Within WC, the (10-11) surface plane of Ba2 P1 (space group R-3m) (slab thickness = 7.8 Å) (remark: doubtful: it includes the strain energy of another functional's geometry) is found to have a γ$_{surf}$ of 0.39 J/m².
The (11-20) surface plane of Mo1 N2 Ti1 (space group P-6m2) (slab thickness = 4.3 Å) was studied in PBEsol, where its γ$_{surf}$ equals 3.00 J/m².
Within r2SCAN+D3(BJ), the (11-20) surface of In2GaAlN4 (space group P3m1) (5.1 Å film) (remark: doubtful: it includes the strain energy of another functional's geometry) is found to have a γ$_{surf}$ of 1.80 J/m².
The (010) surface plane of Al2 Nb1 Ru3 (space group Cmmm) (slab thickness = 19.1 Å) was studied in PBE (remark: doubtful: it includes the strain energy of another functional's geometry), where its γ$_{surf}$ equals 2.13 J/m².
The (11-20) surface plane of Al2 N1 P1 (space group P3m1) (slab thickness = 5.2 Å) was studied in LDA, where its γ$_{surf}$ equals 0.91 J/m².
The (001) surface plane of molybdenum tetraphosphide (MoP$_{4}$) (space group C2/c) (slab thickness = 10.8 Å) was studied in PBE (remark: doubtful: it includes the strain energy of another functional's geometry), where its γ$_{surf}$ equals 0.95 J/m².
Within MACE-MPA-0 (machine-learned potential), the (100) surface plane of ordered W$_{0.5}$Mo$_{0.5}$N (space group Imm2) (slab thickness = 5.7 Å) is found to have a γ$_{surf}$ of 2.04 J/m².
Within LDA, the (010) surface plane of ordered NiGe$_{0.5}$Si$_{0.5}$ (space group P2$_{1}$/m) (slab thickness = 5.1 Å) (remark: doubtful: it includes the strain energy of another functional's geometry) is found to have a γ$_{surf}$ of 2.00 J/m².